Calculated properties

We ran GGA-PBEsol on ScTi₂N₂ (space group Immm) and found that its DOS near EF (about ±0.2 eV) is 0.535 states/eV per atom.
When the Sc₂PBi(112̄0) surface (space group P6₃/mmc) (9.4 Å slab) is calculated with r2SCAN meta-GGA, the DOS near EF (about ±0.2 eV) is 0.533 states/eV per atom.
When the Hf₃NbCN₂(010) surface (space group Imm2) (9.0 Å slab) is calculated with vdW-DF-cx, the DOS near EF (about ±0.2 eV) is 0.525 states/eV per atom.
When a (112̄0)-oriented film of Zr₂WVC₄ (thickness of about 8 Å, with substitution of the outermost Zr by Ta) is calculated with optB88-vdW (remark: doubtful: the cells may differ in a second way, such as a distortion that only some of them made, so their differences needn't come from the stated change), the DOS near EF (about ±0.2 eV) is 0.400 states/eV per atom.
We ran r2SCAN+SOC on the Ag₃Te(112̄0) surface (space group P6₃/mmc) (9.2 Å slab) and found that its DOS near EF (about ±0.2 eV) is 0.248 states/eV per atom.
We ran v2-sregTM on the (110) surface of CaLa2Zn (space group P4mm) (10.3 Å film) and found that its DOS near EF (about ±0.2 eV) is 1.188 states/eV per atom.
We ran DFT-LDA on the SrAgIn₂(112̄0) surface (space group R3̄m) (4.7 Å slab) and found that its DOS near EF (about ±0.2 eV) is 0.956 states/eV per atom.
We ran DFT-LDA on RuCoSi₂ (space group P2₁) and found that its DOS near EF (about ±0.2 eV) is 0.791 states/eV per atom and its highest spin magnetic moment among all atomic sites is 0.000 μB.
We ran r2SCAN+SOC on the (11-20) surface of BaMgAuZn (space group R3m) (7.0 Å film) (remark: doubtful) and found that its DOS near EF (about ±0.2 eV) is 0.601 states/eV per atom.
We ran HISS on a (100)-oriented film of Mg₂ScSn₃ (approximately 9 Å in thickness, {110}-oriented in the parent tetragonal frame, indium in place of the outermost magnesium) and found that its DOS near EF (about ±0.2 eV) is 0.453 states/eV per atom.
When the CaAl₄(100) surface (space group I4/mmm) (8.6 Å slab) is calculated with PBEsol+D4 (remark: doubtful), the DOS near EF (about ±0.2 eV) is 0.368 states/eV per atom.
When a (112̄0)-oriented film of Pt₂Zn₄AlSi (film thickness ~10 Å, plane indexed on the ordered lattice) is calculated with HSE06 hybrid DFT (remark: doubtful), the DOS near EF (about ±0.2 eV) is 0.203 states/eV per atom.
When a (0001)-oriented film of CaY₃ (thickness ≈ 11 Å, indexed as {0001} in the underlying hexagonal cell) is calculated with SG4, the DOS near EF (about ±0.2 eV) is 2.614 states/eV per atom.
When the (110) surface of Sr3YZn4 (space group P4/mmm) (13.2 Å film) is calculated with r2SCAN meta-GGA, the DOS near EF (about ±0.2 eV) is 0.816 states/eV per atom.
When the Pd₆CuZn₂(100) surface (space group Fmmm) (4.0 Å slab) is calculated with GGA-PBEsol, the DOS near EF (about ±0.2 eV) is 0.887 states/eV per atom.
When a (001)-oriented film of Sc₃Se (ca. 8 Å thick) is calculated with GGA-PBEsol, the DOS near EF (about ±0.2 eV) is 1.248 states/eV per atom.
We ran GGA-PBEsol on the NbCrN(110) surface (space group P4/nmm) (10.6 Å slab) and found that its DOS near EF (about ±0.2 eV) is 0.478 states/eV per atom.
When Mg₅HfAg₄ (space group P4/mmm) is calculated with r2SCAN+SOC, the DOS near EF (about ±0.2 eV) is 0.443 states/eV per atom.
We ran HISS on the V₃WCr(110) surface (space group C2/m) (8.7 Å slab) and found that its DOS near EF (about ±0.2 eV) is 0.603 states/eV per atom.
We ran GGA-PBEsol on the LaFeAl₄(001) surface (space group Pmma) (6.9 Å slab) and found that its DOS near EF (about ±0.2 eV) is 0.804 states/eV per atom, its degree of spin polarisation around EF is -11.76 % and its highest spin magnetic moment among all atomic sites is 1.123 μB.
We ran GGA-PBEsol on a (101̄1) slab of dihafnium sulfide (Hf₂S) (space group P6₃/mmc) (8.4 Å slab) and found that its DOS near EF (about ±0.2 eV) is 0.816 states/eV per atom.
We ran HSE06 hybrid DFT on a (100)-oriented film of Ta₄WC₅ (≈14-Å-thick layer, film plane {211} in the underlying cubic frame) and found that its DOS near EF (about ±0.2 eV) is 0.360 states/eV per atom.
We ran r2SCAN meta-GGA on the NbPtGe(001) surface (space group Pnma) (15.0 Å slab) and found that its DOS near EF (about ±0.2 eV) is 0.578 states/eV per atom.
We ran r2SCAN meta-GGA on TaIr2Cu (space group I4/mmm) and found that its DOS near EF (about ±0.2 eV) is 0.478 states/eV per atom and its mean Fermi speed is 5.697 10⁵ m/s.